ordered Hf0.5Zr0.5O2 (Pc), strontium–yttrium defect pair (Sr_Hf–Y_Hf), polar orthorhombic phase, Hf and Zr in alternate (001) planes, charge 0, spin 1/2, about C1 symmetry, nucleus: Y with 8 O at 2.11 to 2.53 Å, part of the defect, 4.35 Å from the atom with the most spin / PBEsol on HSE06 geometries (remark: a lower, rearranged state exists) / net spin on the atom (in its Voronoi cell): 0.001 electrons
ferroelectric orthorhombic hafnium dioxide, titanium incorporated on the hafnium sublattice (Ti_Hf), charge +1, spin 1/2, about C1 symmetry, nucleus: Hf with 7 O at 2.09 to 2.23 Å, 2.13 Å from the atom with the most spin / PBEsol on HSE06 geometries (remark: a lower, rearranged state exists; the electron may be partly the host's own) / net spin on the atom (in its Voronoi cell): -0.006 electrons
4H-carborundum, fluorine–silicon defect pair (F_C–Si_C), 4H polytype, charge 0, spin 1/2, on the quasi-cubic site of C and the quasi-cubic site of C, about C1 symmetry, nucleus: C with 4 Si at 1.86 to 1.91 Å, 4.98 Å from the atom with the most spin / r²SCAN on HSE06 geometries / net spin on the atom (in its Voronoi cell): 0.048 electrons
hafnon (hafnium(IV) silicate), vanadium incorporated on the hafnium sublattice, charge -1, spin 1, about Cs symmetry, nucleus: Si with 4 O at 1.62 to 1.63 Å, 2.85 Å from the atom with the most spin / r²SCAN on HSE06 geometries / net spin on the atom (in its Voronoi cell): 0.000 electrons
diamond cubic elemental silicon (Fd-3m), gold–chromium defect pair (Au_Si–Cr_i), charge +1, spin 1, about C3v symmetry, nucleus: Si with 4 Si at 2.34 to 2.35 Å, 4.82 Å from the atom with the most spin, mean of 3 alike / DD-PBE0 on HSE06 geometries (remark: may be spin-contaminated) / net spin on the atom (in its Voronoi cell): -0.004 electrons
monoclinic zirconium oxide, mercury incorporated on the zirconium sublattice (Hg_Zr), charge -1, spin 1/2, about C1 symmetry, nucleus: Hg with 6 O at 2.12 to 2.43 Å, part of the defect, 2.2 Å from the atom with the most spin / r²SCAN on HSE06 geometries (remark: this charge is never the stable one) / net spin on the atom (in its Voronoi cell): 0.196 electrons